First-principles data

Compound, Space group, Case, Theory, Result
AlIn2NAs2, "P-3m1, No. 164", -, DFT (PBEsol), volume per atom 17.7 Å3/atom
TiRuBr6, P-31m, +1% biaxial strain in the (0001) plane, DFT (r2SCAN), calculated band gap 0.88 eV